Simulation summary

| Crystal | Symmetry | Method | Result |
|---|---|---|---|
| PdGaSb | F-43m | DFT (r2SCAN) | mean Bader basin volume V_Bader of Pd 19.8 Å3; mean Bader basin volume V_Bader of Ga 16.8 Å3; mean Bader basin volume V_Bader of Sb 24.7 Å3 |
| Tl3PaPu2Se6 | C2/m | r2SCAN+rVV10 | mean Bader basin volume V_Bader of Tl 31.4 Å3; mean Bader basin volume V_Bader of Pa 21.8 Å3; mean Bader basin volume V_Bader of Pu 22.5 Å3; mean Bader basin volume V_Bader of Se 33.2 Å3 |
| Zr2Pd2In | P42/mnm | DFT (r2SCAN) | mean Bader basin volume V_Bader of Zr 14.6 Å3; mean Bader basin volume V_Bader of Pd 21.9 Å3; mean Bader basin volume V_Bader of In 23.3 Å3 |
| LaMoB4 | Pbam | DFT (r2SCAN) | mean Bader basin volume V_Bader of La 17.9 Å3; mean Bader basin volume V_Bader of Mo 13.7 Å3; mean Bader basin volume V_Bader of B 9.5 Å3 |
| C14H19NO3 | P21 | r2SCAN+rVV10 | mean Bader basin volume V_Bader of C 9.2 Å3; mean Bader basin volume V_Bader of H 6.2 Å3; mean Bader basin volume V_Bader of O 16.8 Å3; mean Bader basin volume V_Bader of N 10.8 Å3 |
| CaLaCuSeS2 | Cmcm | DFT (r2SCAN) | mean Bader basin volume V_Bader of Ca 14.5 Å3; mean Bader basin volume V_Bader of La 21.0 Å3; mean Bader basin volume V_Bader of Cu 14.1 Å3; mean Bader basin volume V_Bader of Se 32.4 Å3; mean Bader basin volume V_Bader of S 30.8 Å3 |
| NdCo2In | Pmma | DFT (r2SCAN) | mean Bader basin volume V_Bader of Nd 21.0 Å3; mean Bader basin volume V_Bader of Co 14.6 Å3; mean Bader basin volume V_Bader of In 27.1 Å3 |
| LiAmSiO4 | P21/c | DFT (r2SCAN) | mean Bader basin volume V_Bader of Li 3.3 Å3; mean Bader basin volume V_Bader of Am 18.1 Å3; mean Bader basin volume V_Bader of Si 2.8 Å3; mean Bader basin volume V_Bader of O 16.2 Å3 |
| CaMn4S8 | R-3m | DFT (r2SCAN) | mean Bader basin volume V_Bader of Ca 14.1 Å3; mean Bader basin volume V_Bader of Mn 9.4 Å3; mean Bader basin volume V_Bader of S 27.7 Å3 |
| Mg3Ag4Al4 | Immm | DFT (r2SCAN) | mean Bader basin volume V_Bader of Mg 7.5 Å3; mean Bader basin volume V_Bader of Ag 33.7 Å3; mean Bader basin volume V_Bader of Al 12.8 Å3 |
| Rb2CuAuBr6 | I4/mmm | r2SCAN+rVV10 | mean Bader basin volume V_Bader of Rb 29.8 Å3; mean Bader basin volume V_Bader of Cu 12.5 Å3; mean Bader basin volume V_Bader of Au 20.2 Å3; mean Bader basin volume V_Bader of Br 34.9 Å3 |
| CoNiSb | P4/nmm | DFT (r2SCAN) | mean Bader basin volume V_Bader of Ni 11.6 Å3; mean Bader basin volume V_Bader of Co 12.6 Å3; mean Bader basin volume V_Bader of Sb 21.7 Å3 |
| TiCrC | P-62m | DFT (r2SCAN) | mean Bader basin volume V_Bader of Ti 8.7 Å3; mean Bader basin volume V_Bader of Cr 10.4 Å3; mean Bader basin volume V_Bader of C 11.3 Å3 |
| Eu3TaAs3O | Pnma | r2SCAN+rVV10 | mean Bader basin volume V_Bader of Eu 20.8 Å3; mean Bader basin volume V_Bader of Ta 17.5 Å3; mean Bader basin volume V_Bader of As 36.1 Å3; mean Bader basin volume V_Bader of O 15.4 Å3 |
| Sc2Fe3Si | R-3m | DFT (r2SCAN) | mean Bader basin volume V_Bader of Sc 10.9 Å3; mean Bader basin volume V_Bader of Fe 15.7 Å3; mean Bader basin volume V_Bader of Si 18.2 Å3 |
| SmOI | P4/nmm | r2SCAN+rVV10 | mean Bader basin volume V_Bader of Sm 16.8 Å3; mean Bader basin volume V_Bader of O 12.8 Å3; mean Bader basin volume V_Bader of I 44.2 Å3 |
| Ta2Nb2Mn | I4/mmm | DFT (r2SCAN) | mean Bader basin volume V_Bader of Ta 16.9 Å3; mean Bader basin volume V_Bader of Nb 16.8 Å3; mean Bader basin volume V_Bader of Mn 14.7 Å3 |
| PdCd2Ga | P63/mmc | DFT (r2SCAN) | mean Bader basin volume V_Bader of Pd 19.4 Å3; mean Bader basin volume V_Bader of Cd 18.9 Å3; mean Bader basin volume V_Bader of Ga 16.7 Å3 |
| Cs2Li2GeO4 | P-1 | DFT (r2SCAN) | mean Bader basin volume V_Bader of Cs 32.8 Å3; mean Bader basin volume V_Bader of Li 3.0 Å3; mean Bader basin volume V_Bader of Ge 8.2 Å3; mean Bader basin volume V_Bader of O 17.7 Å3 |
| ScTaAl2 | P4/mmm | DFT (r2SCAN) | mean Bader basin volume V_Bader of Sc 12.8 Å3; mean Bader basin volume V_Bader of Ta 20.5 Å3; mean Bader basin volume V_Bader of Al 18.9 Å3 |
| RbAg2TiF8 | P-1 | DFT (r2SCAN) | mean Bader basin volume V_Bader of Rb 25.5 Å3; mean Bader basin volume V_Bader of Ag 19.8 Å3; mean Bader basin volume V_Bader of Ti 6.5 Å3; mean Bader basin volume V_Bader of F 15.2 Å3 |
| CaPdIn5 | P4/mmm | DFT (r2SCAN) | mean Bader basin volume V_Bader of Ca 14.2 Å3; mean Bader basin volume V_Bader of Pd 21.9 Å3; mean Bader basin volume V_Bader of In 26.1 Å3 |
| Y2Ga3Si | Pmm2 | DFT (r2SCAN) | mean Bader basin volume V_Bader of Y 16.6 Å3; mean Bader basin volume V_Bader of Ga 21.6 Å3; mean Bader basin volume V_Bader of Si 23.2 Å3 |
| BaCu2Te2 | Pnma | r2SCAN+rVV10 | mean Bader basin volume V_Bader of Ba 26.8 Å3; mean Bader basin volume V_Bader of Cu 16.0 Å3; mean Bader basin volume V_Bader of Te 34.0 Å3 |
| Ag5Au4Zn2 | P2/m | DFT (r2SCAN) | mean Bader basin volume V_Bader of Ag 17.3 Å3; mean Bader basin volume V_Bader of Au 19.8 Å3; mean Bader basin volume V_Bader of Zn 11.3 Å3 |
| Ti10Sn3Sb3 | P-62m | DFT (r2SCAN) | mean Bader basin volume V_Bader of Ti 13.3 Å3; mean Bader basin volume V_Bader of Sn 27.9 Å3; mean Bader basin volume V_Bader of Sb 28.6 Å3 |
| Zr8Co2Zn | C2/m | DFT (r2SCAN) | mean Bader basin volume V_Bader of Zr 18.9 Å3; mean Bader basin volume V_Bader of Co 22.7 Å3; mean Bader basin volume V_Bader of Zn 24.9 Å3 |
| CaCu4Al | Cmmm | DFT (r2SCAN) | mean Bader basin volume V_Bader of Ca 13.2 Å3; mean Bader basin volume V_Bader of Cu 17.0 Å3; mean Bader basin volume V_Bader of Al 10.9 Å3 |
| Hf5TiFe6 | Immm | DFT (r2SCAN) | mean Bader basin volume V_Bader of Hf 13.6 Å3; mean Bader basin volume V_Bader of Ti 10.2 Å3; mean Bader basin volume V_Bader of Fe 16.9 Å3 |
| WPt2 | Cmcm | DFT (r2SCAN) | mean Bader basin volume V_Bader of W 13.0 Å3; mean Bader basin volume V_Bader of Pt 16.3 Å3 |
| Ba4SbAsI2 | P2/m | r2SCAN+rVV10 | mean Bader basin volume V_Bader of Ba 31.0 Å3; mean Bader basin volume V_Bader of Sb 57.9 Å3; mean Bader basin volume V_Bader of As 49.9 Å3; mean Bader basin volume V_Bader of I 57.1 Å3 |
| TaOF3 | Cmcm | r2SCAN+rVV10 | mean Bader basin volume V_Bader of Ta 8.9 Å3; mean Bader basin volume V_Bader of O 14.0 Å3; mean Bader basin volume V_Bader of F 13.6 Å3 |